{"formula": "transfer of one oxygen atom from adsorbed MoO(acac) to the Mo(111) surface to leave adsorbed Mo(acac)", "case": "acac: acetylacetonate", "xc": "harmonic transition-state theory on RPBE//rev-vdW-DF2", "200 °C forward rate constant, log10(k/s⁻¹)": 7.1, "300 °C forward rate constant, log10(k/s⁻¹)": 8.2, "400 °C forward rate constant, log10(k/s⁻¹)": 8.9, "300 °C reverse rate constant per site at unit coverages, log10(k/s⁻¹)": 10.9}
{"formula": "diamond-cubic Ge", "sg": "Fd-3m", "case": "interstitial Si, neutral", "xc": "DFT-PBEsol", "remark": "from a small supercell, whose images affect the defect strongly; the host's gap nearly or wholly closes in this functional", "smallest eigenvalue of the on-site force-constant matrix of Si [eV/Å²]": 4.7, "on-site IFC of Si (intermediate axis) [eV/Å²]": 6.4, "largest eigenvalue of the on-site force-constant matrix of Si [eV/Å²]": 10.1}
{"formula": "gas-phase dissociative ionization e⁻ + Co(OMe)2 → Co(OMe) + OCH3⁺ (rearranged) + 2 e⁻", "xc": "PBE0-D3(BJ)//ωB97X-D3(BJ)", "remark": "not checked against measurements; a ground state's spin is unsure", "0 K thermochemical threshold energy [eV]": 11.11}
{"formula": "NiAl", "sg": "Pm-3m", "case": "unsupported (110) film with a thickness of 3.04 nm, made, thickness 15 ML, temperature 300 K, current direction [1-10]", "xc": "PBEsol on rescaled r²SCAN geometries", "remark": "not checked against measurements", "ballistic Landauer conductance per unit width at μ − EF = -0.2 eV [G₀/nm]": 35.3, "ballistic Landauer conductance per unit width at μ − EF = -0.1 eV [G₀/nm]": 35.6, "ballistic Landauer conductance per unit width at μ − EF = +0.1 eV [G₀/nm]": 35.1, "ballistic Landauer conductance per unit width at μ − EF = +0.2 eV [G₀/nm]": 35.5}
{"formula": "aqueous cleavage of the Si-Si bond of Si(OH)-Si across the dimer of a nine-atom cage cut from Si(100) and capped with H (a cluster model of silicon) by water", "case": "direct mechanism in pure water, no adduct, 3 extra explicit H2O", "xc": "ωB97M-V/C-PCM//B3LYP-D4", "remark": "this method missed its lab check; the change with temperature is unreliable; a lower path may exist", "log10 of the per-bond transition state theory rate in s⁻¹ at 80 °C in pure H2O": -0.9, "log10 of the per-bond transition state theory rate in s⁻¹ at 160 °C in pure H2O": 0.1}
{"formula": "reaction TeCl(NH2)(g) → TeCl(g) + NH2(g)", "xc": "B2GP-PLYP-D3(BJ)//ωB97X-D3(BJ)", "remark": "not checked against measurements", "BDE at 0 K [eV]": 2.31}
{"formula": "monoclinic Ga2O3", "case": "C substitutional on O next to a H interstitial (C_O–H_i), charge +1, at a 3-fold site of O, C1 symmetry, local vibrational mode: the 3rd highest of 4, a bend or wag of H across its bond to O", "xc": "DFT-r2SCAN", "fractional contribution of the defect's hydrogen atom to the kinetic energy of the mode": 0.96, "mode kinetic energy fraction on O at 1.04 Å from the defect's H": 0.02}
{"formula": "IrAl", "sg": "Pm-3m", "case": "1/2[1-11](110) slip, ε⊥ = −3% (tension positive), energies as enthalpies at the resulting constant normal stress", "xc": "RPBE on r²SCAN geometries", "remark": "not checked against measurements", "γ-surface energy at the full slip vector, atoms relaxed only perpendicular to the slip plane [mJ/m²]": 1696}
{"formula": "HCOOH adsorbed on hydroxylated monoclinic HfO2(-111), with 2.3 terminal OH, 2.3 bridging OH and 2.3 H2O per nm²", "case": "non-dissociative adsorption, θ = 0.76 nm⁻²", "xc": "rev-vdW-DF2//r²SCAN+rVV10", "remark": "not checked against measurements; at best metastable, as a reacted form is lower in r2SCAN+rVV10", "adsorption energy, negative when adsorption is favourable [eV]": -1.07}
{"formula": "complex of one oxygen vacancy and 2 hydrogen atoms near the a-Al2O3/a-InGaZnO4 interface", "case": "a-InGaZnO4 side of interface 2, d = 6.6 Å", "xc": "DFT-HSE06", "remark": "one site in one model; a lower structure may be missing; the passivant doesn't stay bonded at the defect; a nearby site is lower; a lower state of another sort isn't counted; an unsure charge correction; includes a wider rearrangement of the stack; not checked against measurements", "binding energy relative to 2 separated H interstitials 4.7 Å deep in amorphous InGaZnO4 (positive for binding), with the Fermi level at the a-InGaZnO4 VBM [eV]": -0.82, "dissociation energy into 2 separate interstitial H atoms 4.7 Å into amorphous InGaZnO4 (positive if bound), Fermi level at midgap in amorphous InGaZnO4 [eV]": -0.82}
{"formula": "Re-for-Ti substitution in a freestanding monolayer of TiS3", "xc": "DFT-HSE06", "remark": "such sites, shapes and spins missed their lab check", "total magnetic moment (spin only) in charge state +1 [μB]": 0.0, "nearest-neighbour Re–S distance in charge state +1 [Å]": 2.43, "Bader charge on Re (q = +1) [e]": 1.29, "total magnetic moment (spin only) in charge state -1 [μB]": 0.0, "nearest-neighbour Re–S distance in charge state -1 [Å]": 2.36, "Bader charge on Re (q = -1) [e]": 1.13}
{"formula": "bare (0001)-oriented ruthenium surface", "case": "S atom (bonded to 2 C, and to Ru of the surface) of intact adsorbed thiophene, 0.99 nm⁻² coverage", "xc": "r²SCAN on r²SCAN+rVV10 geometries", "remark": "at best metastable, as a reacted form is lower", "ground-state partial charge on S from Bader analysis [e]": 0.10, "Bader charge on S in the core-hole state, including the charge of the hole [e]": -0.08, "Bader electron gain ΔN of the adsorbate in response to core ionization (overestimates the transferred charge)": 0.84}
{"formula": "Mo(111)/wz-AlN(0001)/Mo(111) heterostructure under short-circuit conditions", "case": "MFM stack with abrupt interfaces, single-domain FE of 8 cation layers, BCC molybdenum strained to the FE lattice", "xc": "RPBE on r²SCAN+rVV10 geometries", "remark": "not checked against measurements; an electrode reconstructed", "electric field across the film thickness (negative when opposing the polarisation) [MV/cm]": -0.1}
{"formula": "gas-phase dissociative electron attachment e⁻ + Bi(NMe2)2 → Bi(NMe2)⁻ + NMe2", "xc": "r²SCAN-D4//ωB97X-D3(BJ)", "remark": "not checked against measurements", "0 K thermochemical threshold energy [eV]": 0.26}
{"formula": "a-InGaZnO (In:Ga:Zn = 4:1:1)", "case": "O atom (bonded to 4 In at 2.10 to 2.31 Å), quenched structure 2, no defects", "xc": "r²SCAN with semicore states", "remark": "such values missed their lab check; a learned potential made the glass; the sign means little, as η is near 1", "C_Q(¹⁷O) [MHz]": -2.33}
{"formula": "the reaction Al(CH3)ClF* → Al(CH3)F* + Cl* on Al-terminated Al3Ta(110)", "xc": "harmonic transition-state theory on RPBE//rev-vdW-DF2", "200 °C forward rate constant, log10(k/s⁻¹)": 6.7, "300 °C forward rate constant, log10(k/s⁻¹)": 7.7, "400 °C forward rate constant, log10(k/s⁻¹)": 8.4, "300 °C reverse rate constant per site at unit coverages, log10(k/s⁻¹)": 10.9, "log10 γ at 300 °C, γ = reaction probability per gas-surface collision": 0.0}
{"formula": "clean C54-TiSi2(001)", "case": "surface Ti atom (bonded to 8 Si, and to O of the adsorbate; level with the adsorbate-free surface's top heavy atom; one of 2 alike) beside intact adsorbed acetic acid, 0.64 nm⁻² coverage", "xc": "RPBE ΔSCF on r²SCAN+rVV10 geometries", "remark": "its lab check passed, but had no case like this; the thin slab distorts; the surface is metastable, as it has a lower form; its calibration, in a metal, may not carry over", "EB(Ti 2p3/2) (EF = 0, calibrated to one experimental line) [eV]": 453.90}
{"formula": "gas-phase dissociation SiH3(CH2Ph) → SiH3 + CH2Ph", "xc": "PBE0-D3(BJ)//ωB97X-D3(BJ)", "remark": "not checked against measurements", "BDE at 0 K [eV]": 3.05}
{"formula": "the gas-phase reaction Ru(iPr-amd)2 + H2O → Ru(OH)(iPr-amd) + HiPr-amd", "case": "iPr-amd: N,N'-diisopropylacetamidinato", "xc": "transition-state theory on PBE0-D3(BJ)", "remark": "not checked against measurements; the saddle lies below the separated products; the barrier from the reactants' complex may be much higher", "log10(k_obs/s⁻¹) under pseudo-first-order conditions, 100 Pa co-reactant, 200 °C": -1.7, "log10(k_obs/s⁻¹) under pseudo-first-order conditions, 100 Pa co-reactant, 300 °C": 0.4, "log10(k_obs/s⁻¹) under pseudo-first-order conditions, 100 Pa co-reactant, 400 °C": 1.9}
{"formula": "gas-phase ligand-exchange reaction Ta(CH3)3Cl2 + AlH3 → TaH(CH3)3Cl + AlH2Cl", "xc": "collision-limit rate theory on ωB97M-V//ωB97X-D3(BJ)", "remark": "not checked against measurements; no saddle was found, and the real rate may be far lower", "log₁₀ of the upper-bound fraction of reactive collisions at 100 °C (infinite-pressure limit)": -1.2, "log₁₀ of the upper-bound fraction of reactive collisions at 200 °C (infinite-pressure limit)": -0.7, "log₁₀ of the upper-bound fraction of reactive collisions at 300 °C (infinite-pressure limit)": -0.4, "log₁₀ of the upper-bound fraction of reactive collisions at 400 °C (infinite-pressure limit)": -0.2}
{"formula": "gas-phase reaction TaF4I → TaF3I + F", "xc": "CCSD(T)//PBE0-D3(BJ)", "reaction enthalpy for bond cleavage at 298 K [kJ/mol]": 571.1}
{"formula": "amorphous indium-gallium oxide (1:2 In:Ga)", "case": "O atom (neighbours Ga at 1.80 Å (which has 4 O), Ga at 1.82 Å (3 O); 2.83 Å from the defect) at an O vacancy (charge +1; the missing O was bonded to 2 In and 2 Ga; nearest metals Ga at 1.7 Å, In at 2.0 Å, In at 2.4 Å, Ga at 2.5 Å and Ga at 3.4 Å)", "xc": "LAK on r²SCAN geometries", "remark": "not checked against measurements; a learned potential made the glass; this form is never the stable one in HSE06", "A_iso(¹⁷O) [MHz]": -23.1, "principal value of A(¹⁷O) with the smallest magnitude [MHz]": -8.4, "intermediate-magnitude principal value of the ¹⁷O hyperfine tensor [MHz]": -9.0, "¹⁷O hyperfine principal value (largest in magnitude) [MHz]": -52.0}
{"formula": "splitting of adsorbed CN into adsorbed carbon and nitrogen atoms on the rhodium (111) surface already carrying 4.0 carbon atoms per square nanometer", "case": "slab area 1.01 × 10⁻¹⁴ cm² per cell", "xc": "rev-vdW-DF2", "remark": "this method missed its lab check on clean surfaces' barriers", "reverse barrier referenced to the products adsorbed separately [eV]": 1.55, "TS energy shift, covered minus clean surface, gas-referenced [eV]": 0.80}
{"formula": "antiparallel bilayer of MgCl2 on H-MoTe2 in AbA CbA stacking", "case": "registry given bottom first, anions in caps, strained to a shared lattice constant a", "xc": "DFT (LDA)", "remark": "not checked against measurements", "relative stacking energy (AbA BaC set to zero) [meV per unit cell]": 9.45, "van der Waals gap (distance between facing atomic planes) [Å]": 3.371, "potential step ΔV (upper minus lower vacuum) [mV]": 188.0, "rigid-layer shear mode frequency [cm-1]": 13.7, "wavenumber of the rigid-layer breathing mode [cm-1]": 31.2}